Task: estimate the r2SCAN+rVV10 result for the etch step *Zr + *OH + HCl(g) + H2O(g) → *Zr-Cl + H2O(g) + H2O(g) (HCl turning OH into H2O, with H2O as the proton's relay) on hydroxylated monoclinic ZrO2(001), with 7.5 bridging OH per nm² (1.07 nm² cell).
Answer: E$_{HOMO}$ − E$_{vac}$ of the slab before reaction -7.10 eV, slab conduction band minimum (CBM) including surface states, relative to vacuum, before reaction -2.71 eV, vacuum-aligned highest occupied level of the product slab, free of gaseous products -7.00 eV and lowest unoccupied energy level of the slab relative to vacuum after the reaction step and removal of any gaseous product -3.20 eV